DFT results

Ag3ZnIn in P213 was studied in DFT (PBEsol), where its ρ equals 9.71 g/cm3, its formation energy with respect to competing phases equals 64 meV/atom and its density of states at the Fermi energy equals 0.28 per eV per atom.
tetragonal LaPd8Cu4 in No. 139 was studied in DFT (r2SCAN), where its ρ equals 10.44 g/cm3, its formation energy with respect to competing phases equals -2 meV/atom, its atomisation energy per atom equals 4.37 eV atom⁻¹ and its density of states at the Fermi energy equals 0.37 per eV per atom.
Within DFT (r2SCAN), BaCu2Te2 in Pnma is found to have a ρ of 6.67 g/cm3, a formation energy with respect to competing phases of 28 meV/atom and an atomisation energy per atom of 3.74 eV atom⁻¹.
tetragonal LaRuSi in No. 129 was studied in r²SCAN+rVV10, where its ρ equals 6.98 g/cm3, its formation energy with respect to competing phases equals -29 meV/atom, its atomisation energy per atom equals 6.08 eV atom⁻¹ and its density of states at the Fermi energy equals 0.73 per eV per atom.
cubic In3AlAs4 in No. 215 was studied in r²SCAN+rVV10, where its ρ equals 5.23 g/cm3, its formation energy with respect to competing phases equals 8 meV/atom and its atomisation energy per atom equals 3.41 eV atom⁻¹.
monoclinic NaTe2IO8 in No. 15 was studied in DFT (r2SCAN), where its ρ equals 5.45 g/cm3 and its atomisation energy per atom equals 3.38 eV atom⁻¹.
Within DFT (r2SCAN), Th2S3-type Ti2O3 in Pnma is found to have a ρ of 5.30 g/cm3, a formation energy with respect to competing phases of -20 meV/atom and an atomisation energy per atom of 6.74 eV atom⁻¹. In the lab, Ti2O3 (R-3c) shows a density of 4.53 g/cm³ (298 K) and a cohesive energy of 6.7 eV per atom (heat of atomization of crystalline solid).
Within DFT (r2SCAN), rhombohedral Ba2Pt in No. 166 is found to have a ρ of 5.65 g/cm3, a formation energy with respect to competing phases of -38 meV/atom, an atomisation energy per atom of 3.97 eV atom⁻¹ and a density of states at the Fermi energy of 0.46 per eV per atom.
Within DFT (r2SCAN), tetragonal Ti2Si in No. 140 is found to have a ρ of 4.44 g/cm3, a formation energy with respect to competing phases of -1 meV/atom, an atomisation energy per atom of 5.38 eV atom⁻¹ and a density of states at the Fermi energy of 0.43 per eV per atom.
Within DFT (r2SCAN), tetragonal Os8Ir in No. 139 is found to have a ρ of 21.49 g/cm3, a formation energy with respect to competing phases of 702 meV/atom and an atomisation energy per atom of 7.31 eV atom⁻¹.
triclinic Li2Mn3Si2O8 in No. 1 was studied in r²SCAN+U, where its ρ equals 3.24 g/cm3 and its formation energy with respect to competing phases equals 52 meV/atom.
rhombohedral PTeSe3 in No. 160 was studied in r²SCAN+rVV10, where its ρ equals 5.64 g/cm3, its formation energy with respect to competing phases equals 251 meV/atom, its atomisation energy per atom equals 2.65 eV atom⁻¹ and its density of states at the Fermi energy equals 0.56 per eV per atom.
Within r²SCAN+rVV10, Sr2Ca2As2O in I4/mmm is found to have a ρ of 4.12 g/cm3, a formation energy with respect to competing phases of -82 meV/atom and an atomisation energy per atom of 4.48 eV atom⁻¹.
Within DFT (r2SCAN), Mn5Si3-type Y5Si3 is found to have a ρ of 4.43 g/cm3, a formation energy with respect to competing phases of -54 meV/atom, an atomisation energy per atom of 5.11 eV atom⁻¹ and a density of states at the Fermi energy of 0.51 per eV per atom. Experiment gives Y5Si3 (P63/mcm) a density of 4.46 g/cm³ (Mn5Si3 type).
rhombohedral BiSbTe3 in No. 160 was studied in rev-vdW-DF2, where its ρ equals 7.01 g/cm3 and its formation energy with respect to competing phases equals 1 meV/atom.
Within rev-vdW-DF2, InSbTe3 in R3m is found to have a ρ of 5.85 g/cm3 and a formation energy with respect to competing phases of 37 meV/atom.
Within DFT (r2SCAN), hexagonal MgNi3Si2 in No. 194 is found to have a ρ of 5.80 g/cm3, a formation energy with respect to competing phases of 24 meV/atom, an atomisation energy per atom of 4.64 eV atom⁻¹ and a density of states at the Fermi energy of 0.40 per eV per atom.
Within DFT (r2SCAN), monoclinic Mg2PtSi2 in No. 12 is found to have a ρ of 5.84 g/cm3, a formation energy with respect to competing phases of 9 meV/atom, an atomisation energy per atom of 4.21 eV atom⁻¹ and a density of states at the Fermi energy of 0.25 per eV per atom.
triclinic Ta3Ni7 in No. 2 was studied in r²SCAN+rVV10, where its ρ equals 12.84 g/cm3, its formation energy with respect to competing phases equals 21 meV/atom, its atomisation energy per atom equals 6.25 eV atom⁻¹ and its density of states at the Fermi energy equals 0.62 per eV per atom.
orthorhombic YCu3O2(SeO3)2Cl in No. 59 was studied in r²SCAN+U, where its ρ equals 4.78 g/cm3 and its formation energy with respect to competing phases equals -20 meV/atom.
Within DFT (r2SCAN), LiSbO3 in R-3 is found to have a ρ of 5.19 g/cm3, a formation energy with respect to competing phases of 30 meV/atom and an atomisation energy per atom of 4.35 eV atom⁻¹.
Within DFT (r2SCAN), strontium pyroantimonate weberite is found to have a ρ of 5.86 g/cm3, a formation energy with respect to competing phases of -51 meV/atom and an atomisation energy per atom of 4.90 eV atom⁻¹.
cubic NaHg12 in No. 204 was studied in DFT (r2SCAN), where its ρ equals 11.75 g/cm3, its formation energy with respect to competing phases equals -1 meV/atom, its atomisation energy per atom equals 0.58 eV atom⁻¹ and its density of states at the Fermi energy equals 0.28 per eV per atom.
NaNb2O4 in Imm2 was studied in DFT (r2SCAN), where its ρ equals 5.01 g/cm3, its formation energy with respect to competing phases equals 107 meV/atom, its atomisation energy per atom equals 6.15 eV atom⁻¹ and its density of states at the Fermi energy equals 0.49 per eV per atom.
Within DFT (r2SCAN), hexagonal BaGeSi3O9 in No. 188 is found to have a ρ of 4.03 g/cm3, a formation energy with respect to competing phases of -17 meV/atom and an atomisation energy per atom of 6.12 eV atom⁻¹.
monoclinic Cs3GeTe3 in No. 15 was studied in DFT (r2SCAN), where its ρ equals 4.38 g/cm3, its formation energy with respect to competing phases equals -65 meV/atom and its atomisation energy per atom equals 2.83 eV atom⁻¹.
tetragonal TcAlSi in No. 107 was studied in DFT (r2SCAN), where its ρ equals 6.34 g/cm3 and its atomisation energy per atom equals 5.51 eV atom⁻¹.
orthorhombic CuGeAsS in No. 29 was studied in r²SCAN+rVV10, where its ρ equals 5.09 g/cm3, its formation energy with respect to competing phases equals 21 meV/atom and its atomisation energy per atom equals 3.82 eV atom⁻¹.
monoclinic Ga3AlN4 in No. 6 was studied in DFT (r2SCAN), where its ρ equals 5.44 g/cm3, its formation energy with respect to competing phases equals 4 meV/atom and its atomisation energy per atom equals 4.78 eV atom⁻¹.
monoclinic Al2Si2O7 in No. 15 was studied in r²SCAN+rVV10, where its ρ equals 3.22 g/cm3, its formation energy with respect to competing phases equals 13 meV/atom and its atomisation energy per atom equals 6.56 eV atom⁻¹. Experiment gives Al2Si2O7 (metakaolinite) a density of 2.6 g/cm³ (298 K).
Within r²SCAN+rVV10, Bi2GeSe4 in R3m is found to have a ρ of 7.01 g/cm3, a formation energy with respect to competing phases of 47 meV/atom and an atomisation energy per atom of 3.19 eV atom⁻¹.
Within DFT (r2SCAN), orthorhombic UTiNb2O10 in No. 70 is found to have a ρ of 5.50 g/cm3, a formation energy with respect to competing phases of -7 meV/atom and an atomisation energy per atom of 6.77 eV atom⁻¹.